First-principles data

| formula | symmetry | case | theory | remark | ²⁹Si a_iso [MHz] | ²⁹Si dipolar hyperfine coupling T (A∥ = a_iso + 2T) [MHz] |
|---|---|---|---|---|---|---|
| diamond cubic Si | #227 | pair made of aluminum on a lattice site and carbon in an interstitial position (Al_Si–C_i), charge 0, spin 1/2, about C2v symmetry, nucleus: Si with 4 Si at 2.35 to 2.36 Å, 8.95 Å from the atom with the most spin, mean of 4 alike | DD-PBE0 on HSE06 geometries | rough, as it's sensitive to the k-mesh; the isotropic part lacks core polarization | -5.13 | -0.23 |